{"formula": "imidazole adsorbed on bare W(110)", "case": "coverage 0.88 per nm², intact", "xc": "r²SCAN+rVV10", "shortest interfacial N-W bond, adsorbate N to substrate W [Å]": 2.13, "shortest interfacial C-W bond, adsorbate C to substrate W [Å]": 2.15, "maximum adsorption-induced C–N bond length change [Å]": 0.150, "largest change in C-C bond length on adsorption [Å]": 0.096, "maximum adsorption-induced C–H bond length change [Å]": 0.017}